crystal, space group, theory, result
Ba2CaCrO6, Fm-3m, r2SCAN+U, shear modulus μ 65 GPa; Young's modulus 165 GPa
pyrochlore yttrium digermanate, "Fd3̄m, no. 227", HSE06 hybrid DFT, calculated bandgap energy 5.3 eV